Calculated properties

YAgAl [P31m], Ni substituting for Ag (next to 6 Al and 3 Y), 1 in 9 by DFT (r2SCAN) -> lattice constant a 7.217 Å, lattice constant c 4.177 Å, mean distance from the doped site to its 9 nearest neighbours 2.678 Å, change in volume per atom -1.531 %
triclinic Pt8Al2Si [P-1], Ag_Pt (10-fold site), on 1 of 24 sublattice sites by DFT (r2SCAN) -> lattice constant a 3.958 Å, lattice constant b 5.440 Å, lattice constant c 8.273 Å, mean distance from the doped site to its 10 nearest neighbours 2.821 Å, change in volume per atom 0.234 %
CaSnN2 [R-3m] by DFT (r2SCAN) -> lattice constant a 3.314 Å, density 5.903 g/cm³, mean distance to the nearest neighbour 2.312 Å, mean distance from Sn to its 6 nearest neighbours 2.259 Å
hexagonal IrAl3 [P63/mmc], Mo_Ir, x_Mo = 25% by DFT (r2SCAN) -> lattice constant a 4.265 Å, lattice constant c 7.934 Å, mean distance from the doped site to its 11 nearest neighbours 2.694 Å, change in volume per atom 2.171 %
orthorhombic Ga2Al5N7 [Imm2], C_N (site 2 of 4), x_C = 2.86% by DFT (r2SCAN) -> lattice constant a 3.125 Å, lattice constant b 21.78 Å, lattice constant c 4.421 Å, mean distance from the doped site to its 4 nearest neighbours 1.970 Å, change in volume per atom 0.528 %
Zr3PdNi3As4 [Pm] by DFT (r2SCAN) -> lattice constant a 6.512 Å, lattice constant b 3.856 Å, lattice constant c 7.273 Å
cubic Yb16AlPt15Bi16 [I-43m] by DFT (r2SCAN) -> lattice constant a 13.45 Å
Ca3Cu2Ga9 [C2/m] by DFT (r2SCAN) -> lattice constant a 13.19 Å, lattice constant b 9.538 Å, lattice constant c 4.261 Å
tetragonal Be2GeSiP4 [I-4] by DFT (r2SCAN) -> lattice constant a 5.154 Å, lattice constant c 10.28 Å
1T-PtS2 [P-3m1], Co substituting for Pt, 11.1% Co by r2SCAN+rVV10 -> lattice constant a 3.539 Å, lattice constant c 4.949 Å, mean distance from the doped site to its 6 nearest neighbours 2.281 Å, change in volume per atom -4.142 %
tetragonal MgScNO [P4/mmm] by hybrid DFT (HSE06) -> lattice constant a 3.108 Å, lattice constant c 4.355 Å, density 3.919 g/cm³, mean distance to the nearest neighbour 2.178 Å, mean distance from Sc to its 6 nearest neighbours 2.191 Å
hexagonal Ti3Mn3SiAs2 [P-62m], P_As, on 1 of 6 sublattice sites by DFT (r2SCAN) (remark: doubtful) -> lattice constant a 6.449 Å, lattice constant c 3.626 Å, mean distance from the doped site to its 9 nearest neighbours 2.545 Å, change in volume per atom -1.206 %